Calculated properties

r2SCAN meta-GGA run on Ni3Pd (Pm-3m), on the lattice of Ni3Fe finished: lowest optical phonon frequency at Γ (imaginary shown as negative) = 193.6 cm⁻¹
r2SCAN meta-GGA run on orthorhombic In4PAsSb2 (No. 25), -0.5% biaxial strain in the (001) plane finished: lowest optical phonon frequency at Γ (imaginary shown as negative) = 36.46 cm⁻¹